Computed values

bond scission in SiH3I* yielding SiH2I* + H* on Si-terminated TiSi(210) (axes chosen so that b < c < a) was studied in rev-vdW-DF2 (remark: not checked against measurements), where its reaction energy (each species adsorbed separately) equals 0.04 eV. The reaction OH* + nPrCOOH → C4H7O2* + H2O (nPrCOOH = butanoic acid) on amorphous Al2O3 with 7.2 OH per nm² (1.11 nm² cell) was studied in r2SCAN+rVV10 (remark: not checked against measurements; one patch of a glass that a learned potential made; the slab has a lower form), where its reaction energy (from the separated reactants to the adsorbed products) equals -1.15 eV and its reaction energy (from the separated reactants to the separated products, with the surface annealed) equals -0.92 eV. Within r2SCAN+rVV10//rev-vdW-DF2, the reaction of adsorbed Mo(NH2)Br with adsorbed H to produce adsorbed Mo(NH2) and HBr on the Mo/N-terminated (001) surface of β-Mo2N (remark: this method puts whole depositions too far uphill; the program warned about an electronic state) is found to have a reaction energy (each species adsorbed separately) of 2.76 eV. The reaction N-H* + Ru(PhEt)(Et-chd) → N-Ru(Et-chd)(PhEt·H)* (Ru(PhEt)(Et-chd) = (1-ethyl-1,4-cyclohexadiene)(ethylbenzene)ruthenium) on amorphous Si3N4 with 4.3×10¹⁴ cm⁻² NH2 and 4.3×10¹⁴ cm⁻² NH (simulation cell cross-section 1.16 nm²) was studied in ωB97M-V//r2SCAN+rVV10 (remark: not checked against measurements; its edge-sharing tetrahedra may be unusually reactive; one patch of a glass that a learned potential made; the reference surface relaxed to a lower form; the slab has a lower form), where its reaction energy (from the separated reactants to the adsorbed products) equals 0.07 eV.